First-principles data

- Ba6NiAg3 (space group P21/c): r2SCAN Ba 5p orbital occupancy per atom 6.0, centroid of the occupied Ba 5p PDOS (EF = 0) -14.40 eV, Ni 3d orbital occupancy per atom 9.2, centroid of the occupied Ni 3d PDOS (EF = 0) -1.49 eV, Ag 4d orbital occupancy per atom 9.9, centroid of the occupied Ag 4d PDOS (EF = 0) -4.92 eV
- GaAgZr (space group P-62m, hexagonal): r2SCAN Zr 4d orbital occupancy per atom 3.0, centroid of the occupied Zr 4d PDOS (EF = 0) -1.93 eV, Ag 4d orbital occupancy per atom 9.7, centroid of the occupied Ag 4d PDOS (EF = 0) -5.43 eV, Ga 4s orbital occupancy per atom 1.2, centroid of the occupied Ga 4s PDOS (EF = 0) -6.90 eV
- V₃LaO₉ (space group C222₁, orthorhombic): r2SCAN O 2p orbital occupancy per atom 4.7, O 2p-band center vs. VBM (occupied states) -2.20 eV
- C₉H₉N₃O₄ (space group P-1, triclinic): r²SCAN+rVV10 C 2p orbital occupancy per atom 2.5, C 2p-band center vs. VBM (occupied states) -4.50 eV, H 1s orbital occupancy per atom 0.7, H 1s-band center vs. VBM (occupied states) -4.52 eV, O 2p orbital occupancy per atom 4.4, O 2p-band center vs. VBM (occupied states) -2.97 eV
- FeRhIrPt (space group Pmmm): r2SCAN Fe 3d orbital occupancy per atom 6.4, centroid of the occupied Fe 3d PDOS (EF = 0) -3.73 eV, Rh 4d orbital occupancy per atom 8.3, centroid of the occupied Rh 4d PDOS (EF = 0) -2.90 eV, Ir 5d orbital occupancy per atom 8.0, centroid of the occupied Ir 5d PDOS (EF = 0) -3.11 eV
- RuLa₂NaO₆ (space group P2₁/c, monoclinic): r2SCAN La 5d orbital occupancy per atom 1.1, La 5d-band center vs. VBM (occupied states) -2.99 eV, La 4f orbital occupancy per atom 0.2, La 4f-band center vs. VBM (occupied states) -2.06 eV, Ru 4d orbital occupancy per atom 5.5, Ru 4d-band center vs. VBM (occupied states) -4.09 eV
- Cr₂GdK₂RbO₈ (space group C2, monoclinic): r²SCAN+U Rb 4p orbital occupancy per atom 6.0, Rb 4p-band center vs. VBM (occupied states) -10.69 eV, K 3p orbital occupancy per atom 6.0, K 3p-band center vs. VBM (occupied states) -13.59 eV, Gd 5d orbital occupancy per atom 1.2, Gd 5d-band center vs. VBM (occupied states) -4.51 eV
- ZnIr₄La₂Sb₃ (space group P-4m2, tetragonal): r2SCAN Zn 3d orbital occupancy per atom 10, centroid of the occupied Zn 3d PDOS (EF = 0) -7.36 eV, Sb 5s orbital occupancy per atom 1.5, centroid of the occupied Sb 5s PDOS (EF = 0) -10.71 eV, Sb 5p orbital occupancy per atom 3.3, centroid of the occupied Sb 5p PDOS (EF = 0) -4.47 eV
- Sn₂Sc₅Si₂ (space group Cmce, orthorhombic): r2SCAN Si 3p orbital occupancy per atom 3.3, centroid of the occupied Si 3p PDOS (EF = 0) -2.57 eV
- CH₃Cl (space group Cmc2₁, orthorhombic): r²SCAN+rVV10 C 2p orbital occupancy per atom 3.3, C 2p-band center vs. VBM (occupied states) -4.06 eV, H 1s orbital occupancy per atom 0.7, H 1s-band center vs. VBM (occupied states) -5.16 eV, Cl 3p orbital occupancy per atom 5.2, Cl 3p-band center vs. VBM (occupied states) -1.46 eV
- Ga₁₂AgCa₂ (space group P4/nbm, tetragonal): r2SCAN Ag 4d orbital occupancy per atom 9.6, centroid of the occupied Ag 4d PDOS (EF = 0) -6.22 eV, Ga 4s orbital occupancy per atom 1.1, centroid of the occupied Ga 4s PDOS (EF = 0) -6.66 eV, Ga 4p orbital occupancy per atom 2.2, centroid of the occupied Ga 4p PDOS (EF = 0) -3.60 eV
- Ca₂RaAs₂ (space group P-3m1, trigonal): r²SCAN+rVV10 As 4s orbital occupancy per atom 1.8, As 4s-band center vs. VBM (occupied states) -8.60 eV, As 4p orbital occupancy per atom 5.0, As 4p-band center vs. VBM (occupied states) -0.57 eV
- SnNi₅Ce (space group P6₃/mmc, hexagonal): r2SCAN Sn 5s orbital occupancy per atom 1.4, centroid of the occupied Sn 5s PDOS (EF = 0) -8.30 eV, Sn 5p orbital occupancy per atom 2.8, centroid of the occupied Sn 5p PDOS (EF = 0) -3.74 eV
- SnZn₅Ag₇ (space group Imm2, orthorhombic): r2SCAN Sn 5p orbital occupancy per atom 3.3, centroid of the occupied Sn 5p PDOS (EF = 0) -2.85 eV
- Bi₄Sc₅ (space group I4/m, tetragonal): r²SCAN+rVV10 Sc 3d orbital occupancy per atom 1.8, centroid of the occupied Sc 3d PDOS (EF = 0) -1.83 eV, Bi 6s orbital occupancy per atom 1.7, centroid of the occupied Bi 6s PDOS (EF = 0) -11.00 eV, Bi 6p orbital occupancy per atom 3.9, centroid of the occupied Bi 6p PDOS (EF = 0) -2.48 eV
- W₂CuDyO₈ (space group P-1, triclinic): r2SCAN O 2p orbital occupancy per atom 4.8, O 2p-band center vs. VBM (occupied states) -4.89 eV
- LaAuBi (space group R-3m): r²SCAN+rVV10 La 5d orbital occupancy per atom 2.1, centroid of the occupied La 5d PDOS (EF = 0) -2.72 eV, La 4f orbital occupancy per atom 0.2, centroid of the occupied La 4f PDOS (EF = 0) -2.10 eV, Au 5d orbital occupancy per atom 9.6, centroid of the occupied Au 5d PDOS (EF = 0) -4.94 eV
- ThBaCs₂S₄ (space group P2/m, monoclinic): r²SCAN+rVV10 Cs 5p orbital occupancy per atom 6.0, Cs 5p-band center vs. VBM (occupied states) -7.86 eV, Ba 5p orbital occupancy per atom 6.0, Ba 5p-band center vs. VBM (occupied states) -11.44 eV, Th 6d orbital occupancy per atom 2.2, Th 5f orbital occupancy per atom 0.6
- Au₄Pd₂Ca₃ (space group C2/m, monoclinic): r2SCAN Pd 4d orbital occupancy per atom 9.6, centroid of the occupied Pd 4d PDOS (EF = 0) -2.38 eV, Au 5d orbital occupancy per atom 9.8, centroid of the occupied Au 5d PDOS (EF = 0) -4.64 eV
- InV₄GeC₂ (space group P-6m2, hexagonal): r2SCAN Ge 4s orbital occupancy per atom 1.4, centroid of the occupied Ge 4s PDOS (EF = 0) -9.18 eV, Ge 4p orbital occupancy per atom 2.9, centroid of the occupied Ge 4p PDOS (EF = 0) -3.83 eV, C 2p orbital occupancy per atom 3.3, centroid of the occupied C 2p PDOS (EF = 0) -4.63 eV
- BiLaOSe₂ (space group P4/nmm, tetragonal): r²SCAN+rVV10 La 5d orbital occupancy per atom 1.3, La 5d-band center vs. VBM (occupied states) -2.64 eV, La 4f orbital occupancy per atom 0.2, La 4f-band center vs. VBM (occupied states) -1.81 eV, Bi 6s orbital occupancy per atom 1.9, Bi 6s-band center vs. VBM (occupied states) -10.37 eV
- BiY₆Sb₂Te₃ (space group C2/m, monoclinic): r²SCAN+rVV10 Y 4d orbital occupancy per atom 2.1, Bi 6s orbital occupancy per atom 1.6, centroid of the occupied Bi 6s PDOS (EF = 0) -11.58 eV, Bi 6p orbital occupancy per atom 3.9, centroid of the occupied Bi 6p PDOS (EF = 0) -2.95 eV, Sb 5s orbital occupancy per atom 1.5
- Ga₄Ag₂Ba₃ (space group C2/m, monoclinic): r2SCAN Ga 4p orbital occupancy per atom 2.7, centroid of the occupied Ga 4p PDOS (EF = 0) -1.92 eV
- GaPd₆Mn₅ (space group Immm, orthorhombic): r2SCAN Mn 3d orbital occupancy per atom 5.4, centroid of the occupied Mn 3d PDOS (EF = 0) -3.98 eV, Pd 4d orbital occupancy per atom 9.4, centroid of the occupied Pd 4d PDOS (EF = 0) -3.92 eV, Ga 4s orbital occupancy per atom 1.3, centroid of the occupied Ga 4s PDOS (EF = 0) -7.35 eV
- Nb₃Sc₂Ge₃ (space group Amm2, orthorhombic): r2SCAN Ge 4p orbital occupancy per atom 3.0, centroid of the occupied Ge 4p PDOS (EF = 0) -3.13 eV
- IrNiZr₂ (space group Amm2, orthorhombic): r2SCAN Zr 4d orbital occupancy per atom 3.0, centroid of the occupied Zr 4d PDOS (EF = 0) -2.45 eV, Ni 3d orbital occupancy per atom 8.8, centroid of the occupied Ni 3d PDOS (EF = 0) -2.00 eV, Ir 5d orbital occupancy per atom 8.0, centroid of the occupied Ir 5d PDOS (EF = 0) -3.21 eV
- Ni₇Co (space group P-6m2, hexagonal): r2SCAN Co 3d orbital occupancy per atom 7.7, centroid of the occupied Co 3d PDOS (EF = 0) -3.11 eV, Ni 3d orbital occupancy per atom 8.8, centroid of the occupied Ni 3d PDOS (EF = 0) -2.41 eV
- Ba2Fe3HP6O22 (space group P-1): r²SCAN+U Ba 5p orbital occupancy per atom 6.0, Ba 5p-band center vs. VBM (occupied states) -10.32 eV, Fe 3d orbital occupancy per atom 5.6, Fe 3d-band center vs. VBM (occupied states) -5.68 eV, H 1s orbital occupancy per atom 0.4, H 1s-band center vs. VBM (occupied states) -7.78 eV
- PtPb₂O₄ (space group Pbam, orthorhombic): r2SCAN O 2p orbital occupancy per atom 4.9, O 2p-band center vs. VBM (occupied states) -3.79 eV
- GaAu₄Mg₂Y (space group R-3m, rhombohedral): r2SCAN Y 4d orbital occupancy per atom 2.2, centroid of the occupied Y 4d PDOS (EF = 0) -2.52 eV, Au 5d orbital occupancy per atom 9.7, centroid of the occupied Au 5d PDOS (EF = 0) -5.09 eV, Ga 4s orbital occupancy per atom 1.5, centroid of the occupied Ga 4s PDOS (EF = 0) -6.42 eV
- Fe₃Y (space group P6₃/mmc, hexagonal): r2SCAN Y 4d orbital occupancy per atom 2.4, centroid of the occupied Y 4d PDOS (EF = 0) -1.87 eV, Fe 3d orbital occupancy per atom 6.8, centroid of the occupied Fe 3d PDOS (EF = 0) -2.26 eV
- C20H14N6PdS4 (space group P-1): r²SCAN+rVV10 H 1s orbital occupancy per atom 0.6, H 1s-band center vs. VBM (occupied states) -7.12 eV, S 3p orbital occupancy per atom 4.2, S 3p-band center vs. VBM (occupied states) -3.34 eV